DFT results

| crystal | space group | case | functional | remark | result |
|---|---|---|---|---|---|
| gas-phase dissociation MoO(Me-amd)⁻ → MoO⁻ + Me-amd | - | Me-amd: N,N'-dimethylacetamidinato | ωB97M-V//ωB97X-D3(BJ) | not checked against measurements; a ground state's spin is unsure | dissociation energy at 0 K 3.75 eV |
| bare TiC(100) surface | - | etch step HF(g) → F (on 1 Ti) + H (on 1 C) (HF breaking its H-F bond), 1.21 nm² cell | r2SCAN+rVV10 | not checked against measurements | adsorption energy before reaction (negative if bound) -0.56 eV; reaction energy (from the separated reactants to the product) -1.28 eV |
| 4H-SiC | P63mc | C on Si's site next to O on C's site, 4H polytype, charge 0, Cs symmetry, atom: the defect's O, with 3 Si as neighbours | r2SCAN | - | single-atom (Einstein) wavenumber (stiffest axis, with all other atoms held) 511 cm-1; single-atom (Einstein) wavenumber (middle axis, with all other atoms held) 504 cm-1; single-atom (Einstein) wavenumber (softest axis, with all other atoms held) 402 cm-1 |
| Si0.5Ge0.5(100)-(2×1), with one H on each dimer atom | - | etch step (*Ge)(*Si)Si(OH)2 + H2O(g) → (*Si)Si(OH)3 + *GeH (H2O breaking the Si-Ge back bond; once the site has reacted with 1 H2O), at the Si that starts bonded to O at 1.64, O at 1.65, Si at 2.36 and Ge at 2.40 Å, whose 2.40 Å bond breaks, 1.22 nm² cell | r2SCAN+rVV10 | one random arrangement of the alloy | length of the new Si-O bond in the product 1.64 Å; length of the new Ge-H bond in the product 1.54 Å |